According to DFT (r2SCAN), Mn3CoPd12 (P4/mmm) has a nearest neighbours (Co–Pd) of 2.72 Å, a nearest neighbours (Pd–Pd) of 2.72 Å and a nearest neighbours (Mn–Pd) of 2.74 Å.
According to DFT (r2SCAN), Sc4GeSiN (Cmcm) has a nearest neighbours (Sc–N) of 2.11 Å, a nearest neighbours (Sc–Ge) of 2.78 Å and a nearest neighbours (Sc–Si) of 2.78 Å.
At the DFT (r2SCAN) level, Pb2As2O7 (C2/m) shows a nearest neighbours (As–O) of 1.67 Å and a nearest neighbours (Pb–O) of 2.46 Å.
At the r2SCAN+U level, PuP4O12 (C2/m) shows a nearest neighbours (P–O) of 1.48 Å and a nearest neighbours (Pu–O) of 2.32 Å.